Calculated properties

Crystal; Space group; System; Functional; ¹¹B isotropic HFCC [MHz]; A_dip(¹¹B) (A∥ = A_iso + 2A_dip) [MHz]; Nuclear quadrupole coupling constant of ¹¹B [MHz]; N↑ − N↓ in the atom's Voronoi cell [electrons]
BN; F-43m; Mg on B's site next to a vacancy of N, charge +1, spin 1/2, about C3v symmetry, nucleus: B with 3 N at 1.48 to 1.49 Å, with the most spin, mean of 3 alike; DD-PBE0 on HSE06 geometries; 7.30; 10.2; 3.42; 0.166